| Crystal | Space group | Case | Functional | Remark | Result |
|---|---|---|---|---|---|
| tantalum hydride (Ta₅H₃) | P1, #1 | - | r2SCAN meta-GGA | - | bulk elastic modulus 213 GPa |
| YGa | Pm-3m | - | r2SCAN meta-GGA | - | mean energy for a set of vacant lattice sites 0.89 eV |
| Cd₄Te₃Se | Pmm2, #25 | - | r2SCAN meta-GGA | - | ρ 5.64 g cm⁻³; energy above the lowest-energy combination of other phases 8 meV atom⁻¹; E_coh per atom 2.31 eV/atom |
| Sr₈Y₃Cu₈Nb₄SiO₃₂ | P1, #1 | - | r2SCAN meta-GGA | - | maximum local magnetic moment 0.43 μ_B; J_s 0.00 T; magnitude of the spin polarization at the Fermi level 50 % |
| Cs3Bi2I6Cl3 | P-3m1 | - | r2SCAN+rVV10 | - | bulk elastic modulus 17 GPa |
| CsNaSe | P4/nmm | - | HSE06 hybrid DFT | - | calculated smallest valence-to-conduction band separation at the same k-point 3.23 eV; calculated band gap in the presence of spin-orbit coupling 2.97 eV |
| La₃SbN₂ | P-3m1, #164 | - | r2SCAN meta-GGA | - | calculated electronic band gap 0.0 eV |
| intermetallic Ni₄CuZn₃ | I4/mmm, #139 | (100) facet, no spin | r2SCAN meta-GGA | - | work function φ 4.0 eV |
| FePt5 | Cmmm | - | r2SCAN meta-GGA | - | volume 15 Å3/atom |
| strontium tungsten nitride (Sr₃W₂N₆) | I4/mmm, #139 | - | r2SCAN+rVV10 | - | ρ 7.33 g cm⁻³; energy above the lowest-energy combination of other phases -74 meV atom⁻¹; E_coh per atom 5.78 eV/atom; N(E_F) 0.10 per eV per atom |
| yttrium manganese silicide (YMnSi) | P4/nmm, #129 | - | r2SCAN+rVV10 | - | formation energy -0.7 eV/atom |
| bismuth thorium telluride (BiThTe) | P4/nmm, #129 | - | r2SCAN+rVV10 | - | volume 31 Å3/atom |
| GdCo3Ga2 | P6/mmm | (10-11) surface | r2SCAN meta-GGA | - | surface energy 1.8 J/m2 |
| intermetallic Mn₃Zn₅ | Cmmm, #65 | - | r2SCAN+rVV10 | - | surface energy for the energetically favored orientation and termination 1.51 J/m2; WF of the most easily formed facet in its most stable termination 4.35 eV |
| InB₃O₆ | Ibam, #72 | (011) facet | r2SCAN meta-GGA | - | surface energy 0.4 J/m2 |
| MgHgSn2As4 | I-4 | - | r2SCAN+rVV10 | - | bulk elastic modulus 56 GPa |
| silver telluride (AgTe₅) | Cmcm, #63 | - | r2SCAN+rVV10 | - | volume 29 Å3/atom |
| hafnium cobalt aluminum carbide (Hf₃CoAl₂C) | Fd-3m, #227 | (111) facet | r2SCAN meta-GGA | - | E_ads(H) from r2SCAN -1.41 eV |
| zinc-blende gallium bismuthide | - | - | r2SCAN meta-GGA | - | bulk elastic modulus 43 GPa |
| cubic spinel zinc indate | - | (100) facet | r2SCAN meta-GGA | - | VBM depth below vacuum 6.0 eV |
| intermetallic Lu₃Ni₈Al | P6₃/mmc, #194 | (0001) facet, no spin | r2SCAN meta-GGA | - | surface energy 2.1 J/m2 |
| Ti2SiC | P63/mmc | - | GGA-PBEsol | - | ρ 4.48 g cm⁻³; N(E_F) 0.38 per eV per atom |
| Sb₂TeSe₂ | R3m, #160 | neutral V_Sb, Sb-rich | r2SCAN+rVV10 | - | defect formation energy 1.2 eV |
| barium hafnium nitride (BaHfN₂) | P4/nmm, #129 | - | r2SCAN meta-GGA | or more | largest principal value of the conduction-band effective mass tensor 50 mₑ |
| Pt3In7 | Im-3m | - | GGA-PBEsol | - | ρ 10.94 g cm⁻³; energy above the lowest-energy combination of other phases -12 meV atom⁻¹; N(E_F) 0.21 per eV per atom |
| Ag8Cu8Zn8Sn7OsSe32 | I-4 | - | r2SCAN+rVV10 | - | bulk elastic modulus 63 GPa |
| Cu2ZnSiTe2Se2 | C2 | - | r2SCAN+rVV10 | - | flatness of the minimum-surface-energy crystal shape 1.1; dominant facet family's share of the equilibrium crystal shape (ECS) area 24 % |
| intermetallic Li₂PtIn | F-43m, #216 | - | r2SCAN meta-GGA | - | calculated electronic band gap 0.0 eV |
| Sr₂CuO₂Br | R-3m, #166 | - | derived from HSE06, and from the study of self-trapping (r2SCAN+rVV10, with the carrier's self-interaction removed), with any spin-orbit correction | - | calculated separation of the self-trapped hole level from the CBM (any SOC correction included in the gap) 3.10 eV |
| molybdenum sulfide selenide (MoSeS) | P-3m1, #164 | - | r2SCAN+rVV10 | - | formation energy -0.9 eV/atom |
| In₃Se₂S₂ | R-3m, #166 | - | r2SCAN meta-GGA | - | formation energy -0.6 eV/atom |
| scandium aluminum telluride (ScAlTe₃) | Cmc2₁, #36 | - | HSE06 hybrid DFT | - | calculated electronic band gap 1.3 eV |